DFT results

## gaseous Ni(dmap)2, name: bis(1-dimethylamino-2-propoxo)nickel
ωB97M-V//ωB97X-D3(BJ) results
Ni 3d character of the vertically ionized orbital: 73 %
O 2p character of the vertically ionized orbital: 23 %
rms radius of the hole orbital for vertical ionization: 1.3 Å

## solid La(C8H17N2)3 (C8H17N2 has SMILES CC[N-]C(C)=NC(C)(C)C), molecular crystal, P21/c symmetry, primitive-cell Z = 4, hypothetical structure with the Gd analogue as template
rev-vdW-DF2 results
remark: this method missed its lab check on differences between like compounds; this functional's sublimation energies depend on the pseudopotentials
E_sub (no ZPE or thermal corrections): 157.1 kJ/mol
Δ_subH at 298 K (approximated by static Δ_subE − 2RT): 152.1 kJ/mol
intermolecular cohesive energy (molecules fixed in their crystal conformation): 164.6 kJ/mol
single-molecule energy change on optimisation in vacuo from the solid-state geometry: -7.5 kJ/mol